Zr₂N [P4₂/mnm], +2.4% uniaxial strain along [001]
functional: r2SCAN
average volume per atom: 16 Å3/atom